DFT results

When a Re_Te center (next to 3 As) in trigonal Ge2As2Te5 (P-3m1) (1 in 20) is calculated with r2SCAN+rVV10, the average nearest-neighbor distance at the 3-coordinate dopant site is 2.394 Å and the lattice volume change on a per-atom basis is -2.395 %. We ran r2SCAN+rVV10 on a Cr_Se center (site 2 of 2) in beta-selenium dioxide (1 in 8) and found that its average nearest-neighbor distance at the 3-coordinate dopant site is 1.759 Å and its lattice volume change on a per-atom basis is 4.533 %. We ran HSE06 on Zr substituting for Ba in Ba2BiTaO6 (R-3) (1 in 6) and found that its average nearest-neighbor distance at the 3-coordinate dopant site is 2.108 Å and its lattice volume change on a per-atom basis is 1.507 %. When Ni substituting for Te (site 5 of 5) in In7Te10 (R32) (1 in 20) is calculated with HSE06, the average nearest-neighbor distance at the 3-coordinate dopant site is 2.597 Å and the lattice volume change on a per-atom basis is -7.513 %. We ran r2SCAN+D3(BJ) on an I_Se center (site 5 of 5) in monoclinic Pt2Hf3Se10 (C2/m) (5% I) (remark: doubtful: the cells may differ in a second way, such as a distortion that only some of them made, so their differences needn't come from the stated change) and found that its average nearest-neighbor distance at the 3-coordinate dopant site is 2.894 Å. We ran r²SCAN on a Hg_Zn center in rhombohedral ZnFeO3 (R-3) (1 in 8) (remark: doubtful: the cells may differ in a second way, such as a distortion that only some of them made, so their differences needn't come from the stated change) and found that its average nearest-neighbor distance at the 3-coordinate dopant site is 2.179 Å. When a H_O center (site 2 of 3) in monoclinic SrSnO3 (strontium stannate) (P21/m) (1 in 18) is calculated with HSE06 (remark: doubtful: a label or description may not fit the structure that was computed), the average nearest-neighbor distance at the 3-coordinate dopant site is 2.178 Å. We ran r²SCAN on a P_S center (next to 2 Nb and 1 W) in a sheet of WNbS2Te2 (1 in 12) (remark: doubtful: the cells may differ in a second way, such as a distortion that only some of them made, so their differences needn't come from the stated change) and found that its average nearest-neighbor distance at the 3-coordinate dopant site is 2.402 Å.